[r²SCAN] diamond cubic elemental silicon [Fd-3m], Sn-C pair (Sn_Si–C_i), charge 0, Cs symmetry, atom: the defect's C, with 3 Si as neighbours: on-site force constant (stiffest axis, with all other atoms held) = 40.7 eV/Å², on-site force constant (middle axis, with all other atoms held) = 26.0 eV/Å², on-site force constant (softest axis, with all other atoms held) = 1.56 eV/Å²
[r²SCAN] monoclinic HfO2 [P21/c], interstitial H next to interstitial N, charge 0, C1 symmetry, atom: the defect's H, with 1 N and 3 Hf as neighbours: on-site force constant (stiffest axis, with all other atoms held) = 40.1 eV/Å², on-site force constant (middle axis, with all other atoms held) = 7.25 eV/Å², on-site force constant (softest axis, with all other atoms held) = 3.48 eV/Å², harmonic zero-point energy with H less that with D = 100 meV